We ran detailed balance with unit sticking on rev-vdW-DF2 on AlH2Cp adsorbed on Al-terminated NiAl(100) (remark: this method missed its lab check on binding energies; an adsorbate's ring lies on the surface, and has nearly left its metal) and found that its log10 of the desorption rate constant in s⁻¹ at 200 °C is -16.6, its log10 of the desorption rate constant in s⁻¹ at 300 °C is -10.2 and its log10 of the desorption rate constant in s⁻¹ at 400 °C is -5.7.